First-principles data

At the DFT-r2SCAN level, langasite-type SNGS shows a r2SCAN gap without the coupling of 4.23 eV.
According to DFT-r2SCAN, SrCaSn (P21/m, #11) has a r2SCAN gap without the coupling of 0.54 eV.
According to DFT-r2SCAN, KTlIn2I4 (P2/m) has a r2SCAN gap without the coupling of 1.98 eV.
At the DFT-r2SCAN level, C13H18N8 (P-1, #2) shows a r2SCAN gap without the coupling of 3.24 eV.
According to DFT-r2SCAN, C12H15ClFN (P21) has a r2SCAN gap without the coupling of 4.31 eV.
At the DFT-r2SCAN level, C17H12F4O (P-1, #2) shows a r2SCAN gap without the coupling of 2.82 eV.
At the DFT-r2SCAN level, TlLaTeS (R-3m, #166) shows a r2SCAN gap without the coupling of 1.56 eV.
According to DFT-r2SCAN, Fr5ReO6 (C2/m, #12) has a r2SCAN gap without the coupling of 2.32 eV.
At the DFT-r2SCAN level, C16H20CaO12P2 (P-1, #2) shows a r2SCAN gap without the coupling of 3.49 eV.
At the DFT-r2SCAN level, OsGa3 (P42/mnm, #136) shows a r2SCAN gap without the coupling of 0.88 eV.
At the DFT-r2SCAN level, NaLi3TiS4 (P-43m, #215) shows a r2SCAN gap without the coupling of 2.97 eV.
At the DFT-r2SCAN level, C8H12S2 (Cmce, #64) shows a r2SCAN gap without the coupling of 3.38 eV.